| Formula | Symmetry | Case | Method | Remark | Result |
|---|---|---|---|---|---|
| the aqueous oxidation of the Ge-Si bond of Ge(SiH3)F2-SiH3 (a cluster model of SiGe) by HO2⁻ | - | 3 further explicit waters, etchant at 1 mol/L, multistep oxidation | ωB97M-V/SMD//B3LYP-D4 | this method missed its lab check; no saddle was found, so a constrained structure stands in for it | ΔG_TS1 relative to the sum of the isolated reactants (Ge–O bond making, T = 25 °C) 18.5 kJ mol⁻¹ |
| InGaZnO4 | P2/m | Hg on Ga's site, Ga and Zn ordered in rows, charge -1, atom: Zn with 5 O at 1.99 to 2.12 Å, 3.2 Å from the defect | r²SCAN ΔSCF | such values missed their lab check, which had only other elements | Zn 2p core-level shift relative to the perfect crystal -0.56 eV; initial-state Zn 2p binding-energy shift with respect to the pristine crystal -0.56 eV; ΔE_B(Zn 2p) due to final-state effects (vs. the pristine host) 0.00 eV |
| ZrO₂(-111) (monoclinic phase, bare surface) | - | etch step *OH + *OH → *O + H2O(g) (H2O forming from OH and a neighbouring OH; once the site has reacted with 2 HBr), 1.33 nm² supercell | HSE06-D3(BJ)//r²SCAN+rVV10 | not checked against measurements; the initial surface may have a lower form | E_rxn to the isolated products 2.64 eV; reaction energy with the products still adsorbed 0.95 eV |
| clean (10-10) surface of AlN | - | C atom (in C3H9Si; bonded to 3 H and Si; one of 2 alike) of the adsorbed product of the step SiMe3(NMe2) → SiMe3* + NMe2*, adsorbed at a surface density of 1.08 × 10¹⁴ per cm² | r²SCAN+rVV10 | the product may have lower forms | interatomic distance between bonded C and H atoms 1.09 Å; interatomic distance between bonded C and Si atoms 1.87 Å; perpendicular height above the outermost heavy atom of the adsorbate-free substrate 2.9 Å |
| surface dissociation step B2(ad) → 2 B(ad) on rhodium(211) | - | - | harmonic transition-state theory on rev-vdW-DF2 | this method missed its lab check on barriers | log10 of the forward rate coefficient in s⁻¹ at 200 °C 8.4; log10 of the forward rate coefficient in s⁻¹ at 300 °C 9.3; log10 of the forward rate coefficient in s⁻¹ at 400 °C 9.8; lg(k_rev/s⁻¹) at 300 °C, site-normalised, unit coverages -0.8 |
| CH₂* → CH* + H* on Ir(211) | - | - | harmonic transition-state theory on optB88-vdW//rev-vdW-DF2 | the same calculation in rev-vdW-DF2 missed its lab check on barriers | log10 of the forward rate coefficient in s⁻¹ at 200 °C 7.5; log10 of the forward rate coefficient in s⁻¹ at 300 °C 8.4; log10 of the forward rate coefficient in s⁻¹ at 400 °C 9.0; lg(k_rev/s⁻¹) at 300 °C, site-normalised, unit coverages 5.3 |
| Mo(110) (clean surface) | - | C atom (bonded to 2 C, and to 3 Mo of the surface; one of 2 alike) of intact adsorbed 3-hexyne, adsorbed at a surface density of 0.89 × 10¹⁴ per cm² | RPBE ΔSCF on r²SCAN+rVV10 geometries | its lab check passed, but had no case like this | C 1s BE (vs. E_F, one-point calibration to experiment) 283.90 eV |
| In-Ga-Zn oxide (amorphous, 1:3:2 metal atomic ratio) | - | O atom (bonded to 1 In, 1 Ga and 3 Zn; 3.83 Å from the defect) at interstitial H (charge -1; as a hydroxyl; nearest metals Zn at 2.6 Å, Ga at 2.6 Å, Ga at 2.7 Å, In at 3.3 Å and In at 3.3 Å) | HSE06 on r²SCAN geometries | such values missed their lab check; a learned potential made the glass; metals trap two of the electrons, and in HSE06 such forms are almost never as stable as charge +1 | ¹⁷O NMR quadrupolar coupling parameter C_Q 2.02 MHz |
| the reaction CH3C(CH2)OH* → CH3C(CH)OH* + H* on Ru(10-15) | - | - | r²SCAN+rVV10//rev-vdW-DF2 | not checked against measurements | reaction energy for separately adsorbed reactants and products -0.24 eV |
| gaseous (allyl)(cyclopentadienyl)palladium (PdCp(allyl)) | - | C atom (bonded to H, 2 C and Pd; C-C 1.40 to 1.44 Å, C-Pd 2.41 Å; one of 5 alike), in the isolated-molecule limit | RPBE ΔSCF on r²SCAN+rVV10 geometries | its lab check passed, but lacked some of these elements | vacuum-referenced C 1s core-level binding energy calibrated against one experimental peak 289.61 eV; XPS chemical shift of C 1s vs. C bonded to 4 H in CH₄(g) -1.23 eV |
| diamond cubic silicon | - | S_{Si}–Hᵢ pair, charge state +1 | r²SCAN | such values missed their lab check; one k-point can split like atoms by about 0.3 eV; the frozen core may make Si's shifts 10 to 20% too large | Si 2p binding energy shift relative to defect-free bulk in the initial-state approximation (single atom 0.9 Å from the defect centre) 0.04 eV; Si 2p binding-energy shift from the defect-free crystal in the initial-state approximation (average of 3 atoms 2.5 Å from the defect center) 0.13 eV; Si 2p binding-energy shift from the defect-free crystal in the initial-state approximation (average of 3 atoms 3.8 Å from the defect center) 1.23 eV; Si 2p binding-energy shift from the defect-free crystal in the initial-state approximation (average of 3 atoms 4.0 Å from the defect center) 0.14 eV; Si 2p binding-energy shift from the defect-free crystal in the initial-state approximation (average of 5 atoms 4.4 Å from the defect center) 0.40 eV; Si 2p binding-energy shift from the defect-free crystal in the initial-state approximation (average of 3 atoms 4.6 Å from the defect center) 0.15 eV |
| CH₃CH_ads → CH₃C_ads + H_ads on silicon-terminated CoSi₂(111) | - | - | harmonic transition-state theory on rev-vdW-DF2 | this method missed its lab check on barriers | log10 of the forward rate coefficient in s⁻¹ at 200 °C 0.3; log10 of the forward rate coefficient in s⁻¹ at 300 °C 2.7; log10 of the forward rate coefficient in s⁻¹ at 400 °C 4.3; lg(k_rev/s⁻¹) at 300 °C, site-normalised, unit coverages 6.9 |
| the reaction AlH3Br* → AlH3* + Br* on W(110) | - | - | RPBE//rev-vdW-DF2 | this method puts whole depositions too far uphill | reaction energy for separately adsorbed reactants and products 0.03 eV |
| Pca2_1 ZrO₂ (100) slab in vacuum (6 cation layers) | - | polar axis c, 1×2 cell, bare, doped with 1 Ge for Zr per 51 Å² cell, dopants in the second cation layer | PBEsol on r²SCAN+rVV10 geometries | not checked against measurements; includes the doped film's leaving its phase | Ge doping energy ΔE with uptake of GeO₂ (rutile) and release of ZrO₂ (monoclinic) -0.218 eV per Ge; change in E_vac(dopant side) − E_vac(far side) due to doping -0.04 eV |
| α-cristobalite SiO2(101) with 4.9 single silanols per nm² | - | O atom (in BClHO; bonded to H and B; accepting an H bond from O, donating an H bond to O) of the adsorbed product of the step O-BCl2* + H2O → O-BCl(OH)* + HCl (earlier: BCl3 binds at O-H and loses Cl as HCl), coverage 0.61 per nm² | r²SCAN on r²SCAN+rVV10 geometries | the product may have lower forms | initial-state Bader charge of O (no core hole) -1.44 e; atoms-in-molecules (AIM) charge on O with the core vacancy present and its charge counted -0.89 e; screening electrons gained by the adsorbate with the core hole (Bader count, which overstates charge transfer) 0.16 |
| germanium-I | - | Ru_{Ge}, lowest-energy configuration for each charge state | r²SCAN | one charge would lose its carrier to a band | acceptor ionization energy (0/-) 0.62 eV; pressure coefficient of the (0/-1) transition level relative to the valence band maximum 20 meV/GPa; shift per unit pressure of the (0/-1) trap depth measured from the conduction band edge, E_C − E_T 26 meV/GPa |